formula	space group	functional	result	experiment
inverse perovskite lithium barium hydride	-	rev-vdW-DF2	D_calc 3.89 g cm⁻³; formation energy with respect to competing phases -61 meV per atom	density 3.756 g/cm³ (perovskite, X-ray powder diffraction)
ordered Mg₀.₅Zn₀.₅O	R-3m	r2SCAN	average electron effective mass 0.31 m_e	-